DFT results

tetragonal Ba2SrZr3O9 (P4/mmm); PBEsol+U; electron effective mass m*: 0.50 m0
beta-sodium disulfide; PBE+D3(BJ); electron effective mass m*: 0.47 m0
tetragonal iron trigallide (P42/mnm); DFT (LDA); electron effective mass m*: 0.93 m0
trigonal Ga4Al2P3As3 (P3m1), uniaxial strain ∥ [11-20]: -0.5%; DFT (LDA); electron effective mass m*: 0.11 m0
rhombohedral ordered Ge1.5Si1.5N4 (R-3m), +1.5% (0001) biaxial strain; PBE+D3(BJ); electron effective mass m*: 0.32 m0
Ga2AlAs3 (P3m1); r2SCAN+D3(BJ); electron effective mass m*: 0.08 m0
CsNa3S2 (C2/m); PBE+D4; electron effective mass m*: 0.31 m0
Sn2GeMgO4, sheet, +1.6% uniaxial strain along a shortest lattice vector, other dimensions held; r2SCAN+rVV10; electron effective mass m*: 1.55 m0
monoclinic ScAl3O6 (Pm); DFT-PBE; electron effective mass m*: 0.54 m0
monoclinic ordered Ge0.2Si0.8 (C2/m); DFT (LDA) (remark: doubtful); electron effective mass m*: 0.27 m0
tetragonal ZnSnO2 (P4/nmm); r2SCAN+D3(BJ); electron effective mass m*: 0.36 m0
tetragonal barium titanate, -1.5% (100) biaxial strain; DFT (LDA); electron effective mass m*: 0.54 m0; vs observed: BaTiO3 (P4mm): electron mass 6.5 m_e (n-type)
rhombohedral ordered In0.2Sc0.8N (R-3m); DFT-r2SCAN; electron effective mass m*: 0.42 m0
24R-ZnS (R3m), +2% uniaxial strain along [0001], other dimensions held; DFT-PBEsol; electron effective mass m*: 0.17 m0; vs observed: unstrained ZnS (phase not stated): electron mass 0.28 m_e (at Γ)
Al4TeSeS2 (P3m1), at 3 GPa; LAK; electron effective mass m*: 0.65 m0
orthorhombic hafnium silicate (Cmmm); GLLB-SC; electron effective mass m*: 0.60 m0
cubic barium chloride, uniaxial strain ∥ [001]: +0.5%; PBE+D3(BJ); electron effective mass m*: 0.34 m0
monoclinic Mg2ScGa3O8 (Cm); DFT-PBE; electron effective mass m*: 0.30 m0
orthorhombic tantalum pentoxide (Pmmn), +1% (100) biaxial strain; DFT-PBE; electron effective mass m*: 0.49 m0
tetragonal sodium thioarsenate (P-421c), at the lattice parameters of Na3AsSe4; DFT-PBEsol; electron effective mass m*: 0.73 m0
orthorhombic SiCO4 (C2221), uniaxial [001] strain of -3.6%, laterally clamped; PBE+D3; electron effective mass m*: 0.58 m0
cubic Sr2HfSnO6 (Fm-3m); DFT-PBE; electron effective mass m*: 0.34 m0
CsAu3O2 (P-3m1); DFT-PBEsol; electron effective mass m*: 0.78 m0
monoclinic ordered Ge0.5Si0.5O2 (P2); DFT-PBEsol; electron effective mass m*: 0.50 m0